Simulation summary

| formula | symmetry | functional | result |
|---|---|---|---|
| monoclinic Si2GeC3 | Cm, No. 8 | DFT (r2SCAN) | density 4.209 g/cm³; mean distance to the nearest neighbour 1.897 Å; lattice constant a 31.17 Å; lattice constant b 3.129 Å; lattice constant c 5.416 Å; β of the conventional cell 100.0 ° |
| K2PtI4 | P4/mmm | DFT (PBEsol) | density 4.515 g/cm³; mean distance to the nearest neighbour 2.896 Å; lattice constant a 7.889 Å; lattice constant c 4.614 Å; mean distance from I to its nearest neighbour 2.604 Å |
| monoclinic YScTa2Ir4P4 | Pm, No. 6 | hybrid DFT (HSE06) | density 10.86 g/cm³; mean distance to the nearest neighbour 2.496 Å; lattice constant a 5.947 Å; lattice constant b 4.207 Å; lattice constant c 8.488 Å; β of the conventional cell 90.66 ° |
| rhombohedral LiFeSn2O6 | R3, No. 146 | DFT (r2SCAN) | density 5.945 g/cm³; mean distance to the nearest neighbour 1.983 Å; lattice constant a 5.218 Å; lattice constant c 14.08 Å; mean distance from Sn to its 6 nearest neighbours 2.076 Å |